Simulation summary

GeSbTe3 (Pc) by AMSET without the carriers' screening of phonons (r2SCAN's bands fitted to HSE06's, with spin-orbit coupling) → AMSET-calculated hole mobility μ_h at 600 K 1 cm²/(V s), p-type PF_max (AMSET, 600 K) 1.7 μW/(cm K²), Seebeck coefficient calculated with AMSET at 600 K and a hole concentration of 10¹⁹ cm⁻³ 499 μV K⁻¹, figure of merit zT at 600 K and optimal hole doping, using an assumed value of κ_l 0.10, AMSET hole mobility along the second-best axis at 600 K 1 cm²/(V s), Fröhlich scattering rate for holes in the pristine material at 600 K 301.5 per ps
La2O2Te (lanthanum oxytelluride) (P-3m1) by HSE06 → E_f -3.08 eV per atom
LiCa2C12As (P-3m1) by phonons alone in PBEsol, at 300 K → electron mean free path at 300 K 26.6 nm
Ca4Mg13Al12 (I-43m) by r2SCAN, from the optical spectrum → intraband plasma frequency 3.48 eV
ZnSbAs (P41212) by r²SCAN → density ρ 5.34 g/cm3, energy above the lowest-energy combination of other phases 0 meV/atom, cohesion energy 2.46 eV per atom
Pd2TiO6 (Pnnm) by r2SCAN+U → E_f -1.44 eV per atom
CoAl5(BO3)6 (P321) by r²SCAN → average volume per atom 7.9 Å3/atom
Be6PN3 (Ia-3) by r²SCAN → electronic part of the relative permittivity at the r²SCAN level 6.04
Sc2Os3Si (10-12) (P63/mmc) by r²SCAN → E_vac − E_F 3.72 eV
As3Te2 (R-3m) by optB86b-vdW → E_f 0.09 eV per atom
Ca2SnGeO6 (10-17) (R3) by r²SCAN → surface energy γ 1.09 J m-2
Ni2TeS3 (P4332) by r2SCAN+rVV10 → average volume per atom 18.2 Å3/atom
Cr3CoBe3B2 (P-62m) by PBEsol → K_0 241 GPa
Li3LaI6 (C2/m), wavelength: 193 by HSE06 → refractive index n at 193 nm from the HSE06 band structure 2.49, optical birefringence at a wavelength of 193 nm based on the HSE06 electronic structure 0.137
Sc3SiO (Pm-3m) by r²SCAN → average volume per atom 15.9 Å3/atom
BaLaNb2O3N3 (Pmc21) by HSE06 → calculated min. direct gap 2.56 eV, calculated electronic band gap E_g with SOC included 2.53 eV, density ρ 6.70 g/cm3, energy above the lowest-energy combination of other phases 7 meV/atom
orthorhombic barium germanate by DD-r2SCANH with spin-orbit coupling → calculated band-gap energy 7.23 eV
HfRu2Ir2Ga3 (I-42d) by r2SCAN+rVV10 → net spin moment 0.00 μB/atom
YScO2(O2) (Cm) by Boltzmann equation in r2SCAN → off-diagonal share of the lattice thermal conductivity at 300 K from r2SCAN Boltzmann transport 1.82 %, κ_L anisotropy (max/min) at 300 K from the r²SCAN phonon BTE 1.24, smallest principal value of the lattice thermal conductivity tensor at 300 K from the Boltzmann transport equation with r²SCAN 11.11 W/(m K), mean fractional phonon linewidth at T = 300 K from r²SCAN Boltzmann transport calculations 1.57 %, avg. lattice thermal conductivity (LTC) at 300 K with the r2SCAN meta-GGA 12.3 W/(m K)
W2FeB2 (Immm) by r2SCAN, with independent particles → 193 nm k value of the film 2.35, film refractive index at 193 nm 2.11, thickness giving an optical density (OD) of 3 at a wavelength of 193 nm 45 nm
Sm4Cu3MoO12 (P21/m) by r2SCAN+U → density ρ 6.59 g/cm3, energy above the lowest-energy combination of other phases 26 meV/atom
Ni5Te4 (Pmm2) by r²SCAN → net spin moment 0.00 μB/atom
Mg2Hg (11-21) (P6222) by r²SCAN → surface energy γ 0.59 J m-2
Na2Fe4CrV5O16 (C2221) by r2SCAN+U → shear modulus 71 GPa, Young's modulus 189 GPa